Compound & Case & Method & Remark & Result \\
\hline
dissociation of adsorbed Al(CH$_{3}$)$_{2}$Cl into adsorbed Al(CH$_{3}$)$_{2}$ and Cl on Al/Sc-terminated Al$_{3}$Sc(111) with 5.2 preadsorbed I atoms per nm² & 1.16 nm² cell & harmonic transition-state theory on r2SCAN+rVV10//rev-vdW-DF2 & the same calculation in rev-vdW-DF2 missed its lab check on clean surfaces' barriers; the saddle has no imaginary mode on a rigid slab; any barrier to entering the layer is left out; may be too fast, as any rise to the separated fragments isn't counted & log10 of the reaction probability per collision from the gas (300 °C, if the layer doesn't block it) -1.5 \\
CH$_{3}$OH* → CH$_{3}$O* + H* on Cp-precovered Ir(111) (1.9 Cp/nm²) & 1.61 nm² cell & harmonic transition-state theory on r2SCAN+rVV10//rev-vdW-DF2 & the same calculation in rev-vdW-DF2 missed its lab check on clean surfaces' barriers; the layer has a lower arrangement that the search missed; any barrier to entering the layer is left out & log10 of the reaction probability per collision from the gas (300 °C, if the layer doesn't block it) -2.3 \\
CH$_{3}$CH$_{2}$I* dissociation to CH$_{3}$CHI* + H* on PF$_{3}$/Mo(110) with 3.6 PF$_{3}$ species/nm² & 1.12 nm² cell & harmonic transition-state theory on rev-vdW-DF2 & this method missed its lab check on clean surfaces' barriers; the path may rise further; any barrier to entering the layer is left out; only an estimate, as no saddle converged; further bonds break past the saddle & log10 of the reaction probability per collision from the gas (300 °C, if the layer doesn't block it) -1.7 \\
reaction Ru(CH2CHCH2)2(cod)* → Ru(cyclo[CCH2CH2CHCHCH2CH2CH])(CH2CHCH2)2* + H* on Ru(0001) precovered with 10.1 H per nm² & 1.59 nm² cell, cod: 1,5-cyclooctadiene & harmonic transition-state theory on optB88-vdW//rev-vdW-DF2 & the same calculation in rev-vdW-DF2 missed its lab check on clean surfaces' barriers; the search may have missed a lower arrangement of the layer; any barrier to entering the layer is left out; may be too fast, as any rise to the separated fragments isn't counted & log10 of the reaction probability per collision from the gas (300 °C, if the layer doesn't block it) -3.0 \\
SiH$_{2}$I$_{2}$* → SiH$_{2}$I* + I* over Si-terminated CoSi$_{2}$(111) in the presence of 3.4 acetylacetonate (acac) per nm² & 1.49 nm² cell, acac: acetylacetonate & harmonic transition-state theory on rev-vdW-DF2 & this method missed its lab check on clean surfaces' barriers; the layer has a lower arrangement that the search missed; the surface itself rearranges; counts from the reactant's rearranged layer; the top may be too high, as its layer is in a higher form than the reactant's; the barrier may be too low, as DFT didn't follow the whole path; a lower path may have been missed & log10 of the reaction probability per collision from the gas (300 °C, if the layer doesn't block it) -8.9 \\
the reaction Ni(tmeda)Cl2* → Ni(tmeda)Cl* + Cl* on Al/Ni-terminated NiAl(110) precovered with 5.5 C2H5 per nm² & 1.64 nm² cell, tmeda: tetramethylethylenediamine & harmonic transition-state theory on optB88-vdW//rev-vdW-DF2 & the same calculation in rev-vdW-DF2 missed its lab check on clean surfaces' barriers; the layer has a lower arrangement that the search missed; the saddle has no imaginary mode on a rigid slab; the layer rearranges into a higher form than its reference, and a lower one may exist; the search may have missed a lower arrangement of the layer; any barrier to entering the layer is left out; may be too fast, as any rise to the separated fragments isn't counted & log10 of the reaction probability per collision from the gas (300 °C, if the layer doesn't block it) 0.0 \\
dissociation of adsorbed AlH(CH$_{3}$)$_{2}$ into adsorbed Al(CH$_{3}$)$_{2}$ and H on Al/Co-terminated CoAl(110) with 14.3 preadsorbed Al atoms per nm² & 0.91 nm² cell & harmonic transition-state theory on RPBE//rev-vdW-DF2 & - & log10 of the reaction probability per collision from the gas (300 °C) 0.0 \\
MoOCl$_{4}$(ads) → MoOCl$_{3}$(ads) + Cl(ads) on Mo$_{3}$Si(110) (Si termination, I precoverage 5.2 nm⁻²) & 1.35 nm² cell & harmonic transition-state theory on rev-vdW-DF2 & this method missed its lab check on clean surfaces' barriers; any barrier to entering the layer is left out; only an estimate, as no saddle converged; may be too fast, as any rise to the separated fragments isn't counted & log10 of the reaction probability per collision from the gas (300 °C, if the layer doesn't block it) 0.0 \\
Si$_{3}$H$_{8}$* → SiH$_{3}$SiHSiH$_{3}$* + H* on Si-terminated C54-TiSi$_{2}$(111) with 15.4 F/nm² preadsorbed & 1.36 nm² cell & harmonic transition-state theory on r2SCAN+rVV10//rev-vdW-DF2 & the same calculation in rev-vdW-DF2 missed its lab check on clean surfaces' barriers; the layer has a lower arrangement that the search missed; the surface itself rearranges; counts from the reactant's rearranged layer; the top may be too high, as its layer is in a higher form than the reactant's; may include a further rebuilding of the surface & log10 of the reaction probability per collision from the gas (300 °C, if the layer doesn't block it) -24.7 \\
Rh(hfac)(CO)$_{2}$* → Rh(hfac)(CO)* + CO* on Rh(111) with 10.2 Si atoms nm⁻² preadsorbed & 1.57 nm² cell, hfac: hexafluoroacetylacetonate & harmonic transition-state theory on rev-vdW-DF2 & this method missed its lab check on clean surfaces' barriers; the barrier may be too high, as the path starts above the reactants' lowest state; may be too fast, as any rise to the separated fragments isn't counted & log10 of the reaction probability per collision from the gas (300 °C) 0.0 \\
reaction Al(C$_{2}$H$_{5}$)$_{3}$* → Al(C$_{2}$H$_{5}$)$_{2}$* + C$_{2}$H$_{5}$* on Al-terminated Al$_{3}$Ti(110) precovered with 2.9 CH$_{3}$CH(CH$_{3}$)O per nm² & 1.4 nm² cell & harmonic transition-state theory on RPBE//rev-vdW-DF2 & the layer rearranges into a lower form than its reference; any barrier to entering the layer is left out; may be too fast, as any rise to the separated fragments isn't counted & log10 of the reaction probability per collision from the gas (300 °C, if the layer doesn't block it) -21.8 \\
the reaction SiCl4* → SiCl3* + Cl* on Co/Si-terminated CoSi(100) precovered with 13.7 Si per nm² & 1.17 nm² cell & harmonic transition-state theory on RPBE//rev-vdW-DF2 & the saddle is mainly another motion than the bond's breaking; may be too fast, as any rise to the separated fragments isn't counted & log10 of the reaction probability per collision from the gas (300 °C) -14.0 \\
SiH$_{2}$I$_{2}$* → SiH$_{2}$I* + I* on NiSi$_{2}$(111), Si-terminated, 1.7 PF$_{3}$ nm⁻² precoverage & 1.15 nm² cell & harmonic transition-state theory on rev-vdW-DF2 & this method missed its lab check on clean surfaces' barriers; any barrier to entering the layer is left out; only an estimate, as no saddle converged & log10 of the reaction probability per collision from the gas (300 °C, if the layer doesn't block it) -0.5 \\
dissociation of adsorbed Ni(CH$_{2}$CHCH$_{2}$)$_{2}$ into adsorbed Ni(CH$_{2}$CHCH$_{2}$)(CH$_{2}$CHCH) and H on Ni/Si-terminated NiSi(111) with 5.2 preadsorbed Cl atoms per nm² & 1.16 nm² cell & harmonic transition-state theory on r2SCAN+rVV10//rev-vdW-DF2 & the same calculation in rev-vdW-DF2 missed its lab check on clean surfaces' barriers; the barrier may be too high, as the path starts above the reactants' lowest state; the layer rearranges into a higher form than its reference, and a lower one may exist; the search may have missed a lower arrangement of the layer; may be too fast, as any rise to the separated fragments isn't counted & log10 of the reaction probability per collision from the gas (300 °C, if the layer doesn't block it) -0.2 \\
reaction SiH2Cl2* → SiH2Cl* + Cl* on Si-terminated MnP-type RhSi(011) (axes b < a < c) precovered with 4.4 CH2CHCH2 per nm² & 1.58 nm² cell & harmonic transition-state theory on RPBE//rev-vdW-DF2 & the barrier may be too high, as the path starts above the reactants' lowest state; the layer rearranges into a higher form than its reference, and a lower one may exist & log10 of the reaction probability per collision from the gas (300 °C, if the layer doesn't block it) -39.0 \\
the reaction MoO2Br2* → MoOBr2* + O* on Si-terminated tetragonal MoSi2(112) precovered with 4.0 N(CH3)2 per nm² & 1.24 nm² cell & harmonic transition-state theory on RPBE//rev-vdW-DF2 & the surface itself rearranges; any barrier to entering the layer is left out; may be too fast, as any rise to the separated fragments isn't counted & log10 of the reaction probability per collision from the gas (300 °C, if the layer doesn't block it) -11.2 \\
the reaction WO2Cl2* → WO2Cl* + Cl* on Si-terminated tetragonal WSi2(112) precovered with 8.0 Cl per nm² & 1.24 nm² cell & harmonic transition-state theory on RPBE//rev-vdW-DF2 & the layer has a lower arrangement that the search missed; the saddle has no imaginary mode on a rigid slab; the surface itself rearranges; the layer rearranges into a higher form than its reference, and a lower one may exist; may include a further rebuilding of the surface; may be too fast, as any rise to the separated fragments isn't counted & log10 of the reaction probability per collision from the gas (300 °C, if the layer doesn't block it) -27.8 \\
reaction Si2H6* → 2 SiH3* on Ru/Si-terminated CsCl-type RuSi(110) precovered with 7.2 Cl per nm² & 0.97 nm² cell & harmonic transition-state theory on r2SCAN+rVV10//rev-vdW-DF2 & the same calculation in rev-vdW-DF2 missed its lab check on clean surfaces' barriers; the surface itself rearranges; the layer rearranges into a higher form than its reference, and a lower one may exist; any barrier to entering the layer is left out & log10 of the reaction probability per collision from the gas (300 °C, if the layer doesn't block it) 0.0 \\
reaction Cu(P(CH3)3)(Cp)* → Cu(P(CH3)3)* + (Cp)* on Al-terminated θ-CuAl2(001) precovered with 15.9 Al per nm² & 1.83 nm² cell & harmonic transition-state theory on optB88-vdW//rev-vdW-DF2 & the same calculation in rev-vdW-DF2 missed its lab check on clean surfaces' barriers; the saddle has no imaginary mode on a rigid slab; the saddle is mainly another motion than the bond's breaking; may be too fast, as any rise to the separated fragments isn't counted & log10 of the reaction probability per collision from the gas (300 °C) 0.0 \\